With r2SCAN with spin–orbit coupling, we obtain for TlScSeS (space group R3m) a valence spin splitting of 0.00 meV, a valence spin splitting coefficient α of 0.14 eV Å, a conduction spin splitting of 16 meV and a conduction spin splitting coefficient α of 0.21 eV Å.

With r²SCAN, we obtain for SrMg2PtGe (space group I4mm) a reflectance (450 nm) of 55 %, a reflectance (550 nm) of 53 %, a reflectance (633 nm) of 53 % and a reflectance (650 nm) of 53 %.